First-principles data

[PBE] vacancy-ordered double perovskite WRb2Cl6(111) [Fm-3m, cubic], 5.7 Å thick: WF = 3.72 eV